crystal	space group	case	method	remark	result
stannite Cu2ZnGeS4	-	-	LDA	-	volume 17.7 Å3/atom
In3Ga2AsBi4	Imm2, no. 44	-	r²SCAN	-	ΔEf -0.09 eV per atom
ordered AgNa0.5Li0.5ZnSe2	C222, no. 21	-	PET-OMat-S (machine-learned potential)	-	ΔEf -0.53 eV per atom
Ba2AsTaO6	Fm-3m	-	r²SCAN	doubtful: two programs disagree under PBEsol	minimum optical phonon frequency ω_min at the Γ point (imaginary modes negative) -243.2 cm^-1
CsNa2SbS4	I-42m, no. 121	-	r²SCAN	-	static relative permittivity 6.7
Pt3Ge	I4/mcm	-	r2SCAN+SOC	-	ΔEf -0.27 eV per atom
HPbSeCl	C2/m, no. 12	under biaxial strain of +3% in the (001) plane	rVV10	-	E(ε) − E(0) 1.803 meV atom⁻¹; average in-plane stress (σxx + σyy)/2 (tensile > 0) 0.456 GPa
MgZrN2	R-3m, no. 166	under biaxial strain of -3% in the (0001) plane	GGA-PBEsol	-	minimum optical phonon frequency ω_min at the Γ point (imaginary modes negative) 177.6 cm^-1; average κL at 300 K 26.33 W/m·K; 300 K lattice thermal conductivity (LTC) transverse to the c axis 30.99 W/m·K; orientation-averaged phonon thermal conductivity at 300 K for isotopically pure material 27.96 W/m·K
Ag2In2Sb	P-3m1	-	WC	-	electronic density of states near the Fermi level (within about 0.2 eV) 0.462 states/eV per atom
MnFe2	Cmcm, no. 63	under biaxial strain of +1.2% in the (100) plane	HSE	-	calculated bandgap 0.00 eV
Mo2AlRh	P4/mmm, no. 123	-	GGA-PBEsol	-	minimum optical phonon frequency ω_min at the Γ point (imaginary modes negative) 111.8 cm^-1
Ca2CdIBr5	Cm, no. 8	-	HSE06+D3(BJ)	-	calculated bandgap 3.75 eV
HfSSe	P3m1, no. 156	under 6 GPa	PET-OMat-S+D3(BJ) (machine-learned potential)	-	minimum optical phonon frequency ω_min at the Γ point (imaginary modes negative) 27.71 cm^-1
chalcopyrite MgSiP2	I-42d	+2% uniaxial strain along [100]	r²SCAN	without LO-TO splitting	ω_max(Γ) 482 cm^-1
Sn3NiN	Cmcm, no. 63	-	PET-OMat-S (machine-learned potential)	-	ΔEf 0.22 eV per atom
Cd4Zn2SeS3Te2	C2, no. 5	(001)-plane biaxial strain: -4.5%, cell clamped out of plane	HLE17	-	calculated direct gap Eg,dir 1.676 eV
orthorhombic Sb2Se3	-	+1% [001] uniaxial strain	rVV10	-	E(ε) − E(0) 0.298 meV atom⁻¹; uniaxial stress (tension positive) 0.334 GPa
NaBrF2	P63/mmc, no. 194	-1.5% [0001] uniaxial strain	GGA-PBEsol	-	E(ε) − E(0) 0.682 meV atom⁻¹; uniaxial stress (tension positive) -0.783 GPa
Cd4TeSe3	P-43m	-	HSE06@PBE	-	calculated bandgap 1.27 eV
Ta2NbTi3C3	P3m1, no. 156	lattice parameters set to Ta2NbMo3C3 values	r²SCAN	-	electronic density of states near the Fermi level (within about 0.2 eV) 0.909 states/eV per atom
Heusler TiCo2Al	Fm-3m	+2% uniaxial strain along [110]	SevenNet-l3i5 (machine-learned potential)	-	volume 12.5 Å3/atom
Ga2AlP3	C222	on the lattice of Ga2AlAs3	TASK	-	calculated bandgap 2.26 eV
TiIrCo4	F-43m	-	r²SCAN	doubtful	a-axis lattice constant 6.624 Å; crystal density 10.87 g/cm^3; average nearest-neighbor distance 2.476 Å
TaPd	P4/nmm, no. 129	-	MS-PBEl	-	electronic density of states near the Fermi level (within about 0.2 eV) 0.502 states/eV per atom; mean magnitude of the group velocity on the Fermi surface 4.782 10⁵ m/s